Calculated properties

We ran PBEsol ΔSCF on r2SCAN+rVV10 geometries on a surface Y atom (bonded to 5 O, and to O of the adsorbate; 1.0 Å below the adsorbate-free surface's top heavy atom; one of 3 alike) beside reacted acetic acid (split into C2H3O2 (on Y) and H (on O)) on Y2O3(111) (bixbyite, clean surface) (coverage 0.52 per nm²) (remark: its lab check passed, but had no case like this; other products may be lower; less sure for a transition metal in a compound) and found that its core-level Y 3d5/2 binding-energy shift (relative to the substrate's own line) is 0.27 eV.